orthorhombic Ag2 Cd1 Se2 Si1 Te2 in No. 42 by HISS => calculated bandgap 1.2 eV
PdSe in R3m by DFT (PBEsol) => near-Fermi-level density of states (DOS, window half-width ≈ 0.4 eV) 0.468 states/eV per atom
tetragonal Cu1 Ru4 Zr5 in No. 123, (1 0 1) surface, 12.6 Å thin film by BEEF-vdW => near-Fermi-level density of states (DOS, window half-width ≈ 0.2 eV) 0.668 states/eV per atom
Ca3Mg4Ge4 in C2/m, neutral Mg vacancy, 33-atom cell, from the pure elements by HSE06 hybrid DFT (remark: doubtful: it includes the strain energy of another functional's geometry) => E_form 1.2 eV